Crystal & System & Functional & Remark & tr(ε∞)/3 \\
\hline
monoclinic (P21/c) ZrO2 with Co on 9.38% of the cation sites and compensating vacancies on 4.69% of the O sites & stress-free, one quasi-random Zr29Co3O61 cell & DFT-PBEsol & not checked against measurements & 5.37 \\
zinc-doped Hf₀.₅Zr₀.₅O₂, monoclinic P21/c polymorph, 9.38% cation-site substitution, 4.69% of O sites vacant as compensation & stress-free, one quasi-random Zr15Hf14Zn3O61 cell & DFT-HSE06 & not checked against measurements & 4.26 \\
polar orthorhombic (Pca21) HfO2 with Zr on 25% of the cation sites, with the dopants filling adjacent cation planes in turn, normal to the polar phase's a axis & stress-free, Hf24Zr8O64 cell & DFT-r2SCAN & not checked against measurements & 4.79 \\
monoclinic (P21/c) HfO2 with Ta on 6.25% of the cation sites and N on 3.12% of the anion sites & stress-free, one quasi-random Hf30Ta2O62N2 cell & DFT-HSE06 & not checked against measurements & 4.41 \\